Formula, Symmetry, Case, Functional, Remark, Result
am-InGaZnO4, -, "Ga atom (bonded to 4 O and 1 H; to 4 O without the defect; 1.83 Å from the defect) at an O vacancy holding one H (charge -1; as H on metal; the missing O was bonded to 2 Ga and 1 Zn; nearest metals Ga at 1.4 Å, Zn at 1.9 Å, Ga at 2.3 Å, Ga at 3.0 Å and Zn at 3.4 Å)", r2SCAN meta-GGA, "such values missed their lab check; a learned potential made the glass; it may ionize in a larger cell; metals trap two of the electrons, and in HSE06 such forms are almost never as stable as charge +1; the sign means little, as η is near 1", quadrupole interaction constant C_Q of the ⁷¹Ga nucleus 12.3 MHz; asymmetry ηQ of the quadrupole coupling tensor 0.91
HfZrO4, Pc, "F on O's site next to Y on Hf's site, polar orthorhombic phase, Hf and Zr in alternate (001) planes, charge -1, spin 1/2, on the O site with 1 Hf and 2 Zr at a mean 2.11 Å, about C1 symmetry, nucleus: Hf with 7 O at 2.06 to 2.23 Å, 3.39 Å from the atom with the most spin", r²SCAN on HSE06 geometries, this charge is never the stable one, integrated spin magnetization in the atom's Voronoi volume 0.020 electrons
non-crystalline In–Ga–Zn oxide with [In]:[Ga]:[Zn] = 1:1:2, -, "Ga atom (bonded to 6 O; 3.65 Å from the defect) at interstitial H (charge +1; as a hydroxyl; nearest metals Zn at 2.5 Å, Zn at 2.5 Å, In at 2.7 Å, In at 2.7 Å and In at 2.7 Å)", r2SCAN meta-GGA, such values missed their lab check; a learned potential made the glass; includes a lasting rearrangement of the glass, quadrupole interaction constant C_Q of the ⁷¹Ga nucleus 13.0 MHz; asymmetry ηQ of the quadrupole coupling tensor 0.65
zinc blende gallium monophosphide, -, "Mg_Ga–S_P center, in its lowest form at each charge", HSE06 hybrid DFT, not checked against measurements, "relaxation volume ΔV_rel of the 0 charge state 6.8 Å^3; slope of the defect formation energy versus biaxial strain in the (001) plane (tensile positive) for charge state 0 -42 meV/%; lowest slope of formation energy vs. tensile strain among defect orientations, uniaxial stress along [110], charge 0 -23 meV/%; strain derivative of the defect formation energy for uniaxial stress along [110] (tensile strain positive), charge state 0, maximum over defect orientations -18 meV/%"
surface reaction SiBr2(a) → SiBr(a) + Br(a) on the Si termination of HfSi(210) (unit cell axes b < c < a), -, -, harmonic transition-state theory on optB88-vdW//rev-vdW-DF2, the same calculation in rev-vdW-DF2 missed its lab check on barriers, "log10 k_fwd (s⁻¹) at 200 °C 11.9; log10 k_fwd (s⁻¹) at 300 °C 12.1; log10 k_fwd (s⁻¹) at 400 °C 12.2; log10 of the reverse rate constant in s⁻¹ at 300 °C, per site at unit coverages 9.7; log10 γ at 300 °C, γ = reaction probability per gas-surface collision 0.0"
F_O defect in a-In-Ga-Zn-O with a cation ratio of In:Ga:Zn = 2:3:1, -, -, HSE06 hybrid DFT, a learned potential made the glass; not checked against measurements; a lower hop is often missed; one hop doesn't show how mobile it is, site-to-site standard deviation of the lowest single-hop migration barrier of F in charge state +1 0.60 eV
surface-hydroxylated alpha-Al2O3(0001) with bridged OH groups at an areal density of 15.3 nm⁻², -, "ordered monolayer of the aminosilane C16H34F3NSi (O-H* + R-SiMe2(NMe2) → O-SiMe2R* + HNMe2, R = 12,12,12-trifluorododecyl), 3.41 molecules per nm², 2 per cell", optB88-vdW on rev-vdW-DF2 geometries, this kind of calculation missed its lab check; such changes were mostly too negative, "vacuum level shift ΔE_vac on coating, excluding band bending 2.16 eV"
2H-aluminium nitride, -, "Ge_Al–Y_Al center, charge +1, atom: N with 1 Ge at 1.84 Å, 2 Al at 1.88 to 1.90 Å and 1 Y at 2.19 Å, 1.8 Å from the defect", PBEsol ΔSCF on r²SCAN geometries, such values missed their lab check, binding-energy shift of the N 1s photoemission peak from its position in the defect-free material 0.68 eV
otherwise adsorbate-free Ge(111)-2×2 with adatoms, -, "reaction F* + H* → HF(g) (recombinative desorption) at an adatom and the nearest rest atom (Ge-F and Ge-H), 1.66 nm² cell", HSE06-D3(BJ)//r²SCAN+rVV10, not checked against measurements, "energy change of reaction, final state = separated products 1.12 eV; reaction energy to the adsorbed products, before desorption 0.80 eV; desorption energy of the volatile product 0.32 eV"
baddeleyite-type hafnium(IV) oxide, -, "Sc_Hf–Sc_Hf center, charge -1, spin 1/2, about C1 symmetry, nucleus: O with 2 Hf at 2.01 to 2.03 Å and 1 Sc at 2.15 Å, 2.77 Å from the atom with the most spin", r²SCAN on HSE06 geometries, this charge is never the stable one, ¹⁷O CQ 0.86 MHz; integrated spin magnetization in the atom's Voronoi volume 0.033 electrons
amorphous Ga-Zn oxide (Ga:Zn = 2:1), -, "O atom (bonded to 3 Ga; 3.74 Å from the defect) at an O vacancy (charge 0; the missing O was bonded to 2 Ga and 1 Zn; nearest metals Ga at 1.6 Å, Zn at 1.8 Å, Ga at 2.3 Å, Ga at 2.5 Å and Zn at 3.4 Å)", LAK on r²SCAN geometries, such values missed their lab check; a learned potential made the glass, ¹⁷O quadrupolar coupling constant C_Q 5.41 MHz
baddeleyite (zirconium(IV) oxide), -, "Nb_Zr–Sr_Zr center, charge 0, spin 1/2, about C1 symmetry, nucleus: Zr with 7 O at 2.03 to 2.48 Å, 2.04 Å from the atom with the most spin", HSE06 hybrid DFT, this charge is never the stable one; the isotropic part lacks core polarization, ⁹¹Zr anisotropic hyperfine coupling constant b (A∥ = a + 2b) 0.79 MHz
the aqueous oxidation of the Si-H bond of SiH2(CH3)-H (a cluster model of hydrogen-rich SiC or SiCO) by peracetic acid, -, "3 further explicit waters, etchant at 1 mol/L, multistep oxidation", LC-ωPBE-D3(BJ)/SMD//B3LYP-D4, this method missed its lab check, "overall free-energy barrier ΔG‡ (25 °C, largest climb from the reactants or any earlier minimum) 157.3 kJ/mol; log10 k (Eyring, per bond, k in s⁻¹, 25 °C, 1 M etchant) -14.8"
bond-breaking step that turns adsorbed Hf(NH2)F2 into adsorbed Hf(NH2)F plus fluorine adatom on Hf/N-terminated HfN(100), -, -, harmonic transition-state theory on rev-vdW-DF2, this method missed its lab check on barriers, "log10 k_fwd (s⁻¹) at 200 °C 2.8; log10 k_fwd (s⁻¹) at 300 °C 4.5; log10 k_fwd (s⁻¹) at 400 °C 5.6; log10 of the reverse rate constant in s⁻¹ at 300 °C, per site at unit coverages 5.8"
"AlN with dual cation substitution by Ca (8.33%) and Hf (8.33%) in the layered-hexagonal (h-BN-type) phase, layers held planar", -, "clamped to the wurtzite phase's (0001) plane at -3% biaxial strain, one quasi-random Al40Ca4Hf4N48 cell", DFT (PBEsol), not checked against measurements, unit-cell parameter a 3.114 angstrom; c 4.794 angstrom
Ga-Zn-O in the amorphous phase (Ga:Zn at. ratio 1:5), -, "O atom (neighbours Ga at 1.90 Å (which has 4 O), Ga at 2.02 Å (5 O), Zn at 2.06 Å (4 O), Zn at 2.12 Å (4 O); 3.36 Å from the defect) at an O vacancy (charge +2; the missing O was bonded to 1 Ga and 2 Zn; nearest metals Zn at 1.8 Å, Zn at 1.8 Å, Ga at 2.9 Å, Zn at 3.1 Å and Zn at 3.5 Å)", LAK with a full core hole on r²SCAN geometries, such values missed their lab check; a learned potential made the glass, "O K-edge absorption onset shift relative to the same atom without the defect -0.11 eV; O K-edge XANES centroid shift (same atom, with defect minus without) -0.15 eV"
β-Si3N4(0001) with 6.0 × 10¹⁴ NH2/cm² and 6.0 × 10¹⁴ NH/cm², -, "etch step (*N)2(*NH)SiH + HCl(g) → (*N)2(*NH)SiCl + H2(g) (HCl replacing H), 1.50 nm² cell", transition-state theory on HSE06-D3(BJ)//r²SCAN+rVV10, r2SCAN+rVV10 missed its lab check on barriers; a higher saddle may lie on the way; a proton is already shared or passed in the adsorbed state, log₁₀[k(25 °C)/s⁻¹] for reaction from the adsorbed complex -19.1; log₁₀[k(250 °C)/s⁻¹] for reaction from the adsorbed complex -5.1; log₁₀[k(600 °C)/s⁻¹] for reaction from the adsorbed complex 2.5
HfSiO4, I41/amd, "Mn on Hf's site, charge +2, spin 5/2, about Cs symmetry, nucleus: Mn with 6 O at 1.85 to 2.07 Å, part of the defect and with the most spin", r²SCAN on HSE06 geometries, "transition-metal guests' couplings missed their lab check; the orbital term is left out, and may be large", isotropic hyperfine constant a of ⁵⁵Mn -76.4 MHz; A_aniso(⁵⁵Mn) (A∥ = A_iso + 2A_aniso) 1.82 MHz
gaseous WF5(NHtBu), -, name: (tert-butylamido)pentafluorotungsten, binary-encounter-Bethe (BEB) theory on G0W0 levels//ωB97X-D3(BJ), not checked against measurements, σ_max (total electron-impact ionization) 22.7 Å²; peak position of the electron-impact ionization cross section 94 eV
the aqueous cleavage of the Ge-O bond of Ge(OH)3-OGe(OH)3 (a cluster model of GeO2) by acid hydrolysis with H3O⁺, -, "4 further explicit waters, etchant at 1 mol/L, associative path", ωB97M-V/SMD//B3LYP-D4, "this method missed its lab check; probably too high, as the hydronium must stay beside the bond", "overall free-energy barrier ΔG‡ (25 °C, largest climb from the reactants or any earlier minimum) 44.0 kJ/mol; log10 k (Eyring, per bond, k in s⁻¹, 25 °C, 1 M etchant) 5.1; log_10 of the per-bond second-order Eyring rate constant (M⁻¹ s⁻¹) at 25 °C in the dilute limit 5.1"
reaction [Cd(C3H2O4)(H2O)6] + C3H2O4²⁻ ⇌ [Cd(C3H2O4)2(H2O)3]²⁻ + 3 H2O in aqueous solution, -, "ligand, in any protonation state: malonate", PBE0-D3(BJ)/SMD//B3LYP-D4 with no outer waters, the same calculation in ωB97M-V/SMD missed its lab check; the method's mean absolute error on like measurements is 10.0 log units, log stability constant (log₁₀ K) at 25 °C 10.7
N on Si's site near the interface of SiO2 on Si0.75Ge0.25(001) strained to Si, -, 3.8 Å into the Si0.75Ge0.25 from interface 1, HSE06 hybrid DFT, one site in one model; one charge is only metastable; this method missed its lab check, "trap energy ET − EV for the +1/0 transition, with respect to the Si0.75Ge0.25 valence band -0.19 eV"
anatase TiO2 with 3 V for Ti and 1 Li for Ti in 16 formula units, -, "lowest arrangement found, stress-free, space group P1, the ideal anatase cell's axes a ≤ b", DFT (PBEsol), the same calculation in PBEsol on the r2SCAN+rVV10 structure missed its lab check, optical dielectric constant along the a axis 6.75; ε^∞_bb 6.58; ε∞ along c 6.24
CH3CH2I* dissociation to C2H5* + I* on Cl/Rh(111) with 6.0 Cl atoms/nm², -, 1.01 nm² cell, rev-vdW-DF2, this method missed its lab check on clean surfaces' barriers; any barrier to entering the layer is left out, saddle-point energy with respect to the gaseous reactant -0.15 eV